DFT results

Q: What does r2SCAN+D3(BJ)-ATM give for Sr3SSe2(11-20) [P-3m1, no. 164] (10.8 Å film)?
A: The surface energy σ is 0.96 J/m².

Q: What does r2SCAN+D3(BJ) give for Ga4TeSe2S [P2/m]?
A: The computed band gap is 1.29 eV.

Task: estimate the HSEsol result for LaCu2Zn4(101) [I4/mmm, no. 139] (4.0 Å film).
Answer: WF 4.29 eV

Q: What does DFT (r2SCAN) give for fluorine incorporated on the oxygen sublattice (F(O)) (site 2 of 2) in Cs4O5At [I4, no. 79] (1 in 15)?
A: The lattice parameter a is 9.119 angstrom, the lattice parameter c is 6.033 angstrom, the mean distance between the dopant and the closest atom is 2.850 angstrom and the change in average atomic volume is 0.787 %.

Task: estimate the hybrid DFT (HSE06) result for Sn substituting for Al in CoAl2 [P4/mmm] (1 in 16).
Answer: DOS within ~0.4 eV of E_F 0.328 states/eV per atom

Task: estimate the DFT (PBEsol) result for Ti2NiPd [Cmmm].
Answer: volume 14.0 Å^3/atom

Task: estimate the HSE06+D3(BJ) result for SrBi2O4 [R-3m, no. 166].
Answer: computed largest energy gap near the Fermi level 3.227 eV and computed highest occupied to lowest unoccupied eigenvalue gap 3.227 eV

Task: estimate the HISS result for gold incorporated on the copper sublattice (Au(Cu)) in Mg5CuO6 [C2/m, no. 12] (1 in 4).
Answer: computed highest occupied to lowest unoccupied eigenvalue gap 3.296 eV and max. atomic spin moment m_s 0.789 μ_B

Q: What does HISS give for AcCN2F(010) [P21/m, no. 11] (6.2 Å film)?
A: The electron affinity (EA) is 0.98 eV.

Task: estimate the DFT (r2SCAN) result for a neutral Rb vacancy in Rb2SrCdAs2 [P-4m2] (24-atom cell).
Answer: total spin magnetic moment of the cell 1 μ_B and max. atomic spin moment m_s 0.188 μ_B

Q: What does hybrid DFT (HSE06) give for silver incorporated on the platinum sublattice (Ag(Pt)) in PtCu6 [R-3m, no. 166] (1 in 4)?
A: The energy of substitution is 0.99 eV.

Q: What does hybrid DFT (HSE06) give for germanium incorporated on the aluminum sublattice (Ge(Al)) (site 2 of 3) in TiCu6Al6 [C2/m, no. 12] (1 in 12)?
A: The DOS within ~0.4 eV of E_F is 0.230 states/eV per atom.

Q: What does DFT (r2SCAN) give for LaCoPoO6 [P312, no. 149]?
A: The electron effective mass m* is 1.13 m_0.

Q: What does r2SCAN+D3(BJ) give for arsenic incorporated on the sulfur sublattice (As(S)) (site 3 of 3) in ordered SnS0.75Se0.75Te0.5 [Pm, no. 6] (1 in 6)?
A: The lattice parameter a is 6.598 angstrom, the b is 3.816 angstrom, the lattice parameter c is 12.72 angstrom, the average distance from the impurity site to the 3 nearest atoms is 2.659 angstrom and the change in average atomic volume is 0.535 %.

Task: estimate the r2SCAN+D3(BJ) result for Ru3RhPt2 [P3m1].
Answer: DOS within ~0.4 eV of E_F 1.006 states/eV per atom

Q: What does DFT (PBEsol) give for Hf substituting for Zr in Mg2ZrPt3 [P4/mmm] (1 in 4)?
A: The DOS within ~0.4 eV of E_F is 0.502 states/eV per atom.

Task: estimate the DFT (r2SCAN) result for the (10-10) surface of Pb2Sn4S3Se3 [P-3m1] (3.6 Å film).
Answer: ionization energy 4.81 eV

Q: What does SevenNet-l3i5 (machine-learned potential) give for Rb2TcCl2Br4 [I4/mmm, no. 139] (remark: without LO-TO splitting)?
A: The highest optical phonon frequency at Γ is 328 cm-1.

Task: estimate the r2SCAN+rVV10 result for a neutral vanadium vacancy (Vac(V)) (site 1 of 5) in V12MnAl3 [Pmmm, no. 47] (32-atom cell).
Answer: DOS within ~0.4 eV of E_F 1.123 states/eV per atom

Task: estimate the DFT (PBEsol) result for a film with its surfaces parallel to the (001) planes of BiF2Cl (about 14 Å thick (on the ordered crystal's own axes), with H for the outermost F).
Answer: out-of-plane distance between the outermost atoms 12.92 angstrom and nearest-neighbor distance between a substituted site and the rest of the film 2.213 angstrom

Task: estimate the HSE03 result for Nb10Mo [C2/m, no. 12].
Answer: DOS within ~0.4 eV of E_F 1.183 states/eV per atom

Task: estimate the TASK result for Rb4IrO4 [I4/m, no. 87] (remark: not the ground state).
Answer: max. atomic spin moment m_s 1.736 μ_B

Q: What does DFT (r2SCAN) give for a neutral oxygen vacancy (V(O)) (4-fold site) in SrTa2Nb2O6 [P4/mmm, no. 123] (33-atom cell, from the pure elements)?
A: The E_f is 6.60 eV.

Task: estimate the rev-vdW-DF2 result for Mg4Pd5Bi4 [R3m, no. 160].
Answer: DOS within ~0.4 eV of E_F 0.347 states/eV per atom

Task: estimate the hybrid DFT (HSE06) result for a film with its surfaces parallel to the (11-20) planes of SrAu2Ga2Sn (about 9 Å thick, with Ag for the outermost Au).
Answer: WF 3.76 eV

Task: estimate the PBEsol+D3 result for the (101) surface of SrGaAlSe4 [P4/nbm] (12.0 Å film) (remark: doubtful: it includes the strain energy of another functional's geometry).
Answer: surface energy σ 0.82 J/m²

Q: What does EAM (force field) give for Pt2Cu3Al2 [R3m, no. 160] (remark: doubtful: it relaxed to a cell whose proportions differ from the given one's by over 8%; without LO-TO splitting)?
A: The highest optical phonon frequency at Γ is 282 cm-1.

Task: estimate the DFT (PBEsol) result for silicon incorporated on the aluminum sublattice (Si(Al)) in cesium pentafluoroaluminate [P4/mmm, no. 123] (1 in 4) (remark: doubtful).
Answer: total spin magnetic moment of the cell 0.111 μ_B and max. atomic spin moment m_s 0.001 μ_B

Q: What does DFT (r2SCAN) give for In5CP4 [I4/m, no. 87]?
A: The reflectivity at 589 nm is 39.30 %, the index of refraction at 589 nm is 3.818, the extinction coefficient at 589 nm is 1.396, the index of refraction at 193 nm is 1.125 and the extinction coefficient at 193 nm is 1.736.

Task: estimate the DFT (r2SCAN) result for MnFe2Ge(110) [F-43m, no. 216] (7.9 Å film).
Answer: net magnetization 2.22 Bohr magnetons per atom

Q: What does AM05 give for B19 TiAu martensite(100) (4.6 Å film)?
A: The DOS within ~0.2 eV of E_F is 1.368 states/eV per atom, the electron spin polarization in an energy window around E_F is 9.44 % and the max. atomic spin moment m_s is 1.202 μ_B.

Q: What does TPSS give for a neutral copper antisite on the nickel site (Cu(Ni)) in NiCuAl3 [P3m1, no. 156] (30-atom cell, from the pure elements) (remark: doubtful: it includes the strain energy of another functional's geometry)?
A: The E_f is 1.22 eV.